{"formula": "Nb5Si2As", "sg": "No. 140", "xc": "r²SCAN", "smallest silicon–silicon separation d_min [Å]": 2.42, "NN Nb–Si separation [Å]": 2.59, "NN Nb–As separation [Å]": 2.75}
{"formula": "Tl2TbBiS4", "sg": "No. 10", "xc": "r2SCAN+rVV10", "NN Tb–S separation [Å]": 2.76, "NN Bi–S separation [Å]": 2.82, "NN Tl–S separation [Å]": 3.17}
{"formula": "MgTaRuIr", "sg": "No. 216", "xc": "r²SCAN", "NN Mg–Ir separation [Å]": 2.70, "NN Mg–Ru separation [Å]": 2.70, "NN Ta–Ru separation [Å]": 2.70}
{"formula": "V6Zn2C", "sg": "No. 189", "xc": "r²SCAN", "NN V–C separation [Å]": 2.16, "NN V–Zn separation [Å]": 2.57}
{"formula": "La2GaSi", "sg": "P21/m", "xc": "r²SCAN", "NN Ga–Si separation [Å]": 2.57, "NN La–Si separation [Å]": 3.19}
{"formula": "Ba4SnP4", "sg": "P42/nmc", "xc": "r2SCAN+rVV10", "NN Sn–P separation [Å]": 2.54, "NN Ba–P separation [Å]": 3.24}
{"formula": "BaBi2CoO2(PO4)2", "sg": "No. 14", "xc": "r2SCAN+U", "NN P–O separation [Å]": 1.51, "NN Co–O separation [Å]": 2.08, "NN Bi–O separation [Å]": 2.23, "NN Ba–O separation [Å]": 2.68}
{"formula": "Li4VBr6F", "sg": "Cm", "xc": "r2SCAN+U+rVV10", "NN Li–F separation [Å]": 1.84, "NN Li–Br separation [Å]": 2.50, "NN V–Br separation [Å]": 2.52}
{"formula": "RbTlMgI4", "sg": "No. 11", "xc": "r2SCAN+rVV10", "NN Mg–I separation [Å]": 2.70, "NN Tl–I separation [Å]": 3.50, "NN Rb–I separation [Å]": 3.59}
{"formula": "Y5Pd4Si6", "sg": "No. 71", "xc": "r²SCAN", "smallest silicon–silicon separation d_min [Å]": 2.40, "NN Pd–Si separation [Å]": 2.49, "NN Y–Si separation [Å]": 2.85}
{"formula": "Hf4GaC2Se", "sg": "No. 187", "xc": "r²SCAN", "NN Hf–C separation [Å]": 2.28, "NN Hf–Se separation [Å]": 2.75, "NN Hf–Ga separation [Å]": 2.94}
{"formula": "NiRuZnGe", "sg": "No. 216", "xc": "r²SCAN", "NN Ni–Ge separation [Å]": 2.54, "NN Ni–Zn separation [Å]": 2.54, "NN Ru–Zn separation [Å]": 2.54}
{"formula": "Ag5Al", "sg": "P2/m", "xc": "r²SCAN", "NN Ag–Al separation [Å]": 2.77, "smallest silver–silver separation d_min [Å]": 2.84}
{"formula": "Y11Ta5O28", "sg": "No. 6", "xc": "r²SCAN", "NN Ta–O separation [Å]": 1.95, "NN Y–O separation [Å]": 2.16}
{"formula": "AgCuIn10S16", "sg": "No. 115", "xc": "r²SCAN", "NN Cu–S separation [Å]": 2.34, "NN In–S separation [Å]": 2.50, "NN Ag–S separation [Å]": 2.51}
{"formula": "Y7RhBr12", "sg": "No. 148", "xc": "r2SCAN+rVV10", "NN Y–Rh separation [Å]": 2.65, "NN Y–Br separation [Å]": 2.82}
{"formula": "HgAs", "sg": "No. 166", "xc": "r2SCAN+rVV10", "smallest arsenic–arsenic separation d_min [Å]": 2.47, "smallest mercury–mercury separation d_min [Å]": 3.35}
{"formula": "RaEuTa2O7", "sg": "No. 71", "xc": "r²SCAN", "NN Ta–O separation [Å]": 1.86, "NN Eu–O separation [Å]": 2.54, "NN Ra–O separation [Å]": 2.76}
{"formula": "NiRhPd", "sg": "I4mm", "xc": "r²SCAN", "NN Ni–Rh separation [Å]": 2.54, "NN Ni–Pd separation [Å]": 2.63}
{"formula": "TaNb2Pd", "sg": "No. 65", "xc": "r²SCAN", "NN Nb–Pd separation [Å]": 2.77, "smallest tantalum–tantalum separation d_min [Å]": 2.80}
{"formula": "Bi14WO24", "sg": "No. 1", "xc": "r²SCAN", "NN W–O separation [Å]": 1.78, "NN Bi–O separation [Å]": 2.08}
{"formula": "AmI2·2H2O", "sg": "C2/c", "xc": "r²SCAN", "NN O–H separation [Å]": 0.97, "NN H–I separation [Å]": 2.56, "NN Am–O separation [Å]": 2.71}
{"formula": "Ca2MgZn", "sg": "No. 63", "xc": "r²SCAN", "NN Mg–Zn separation [Å]": 2.81, "NN Ca–Zn separation [Å]": 3.19}
{"formula": "Mn6OF11", "sg": "No. 38", "xc": "r2SCAN+U", "NN Mn–O separation [Å]": 1.97, "NN Mn–F separation [Å]": 2.07}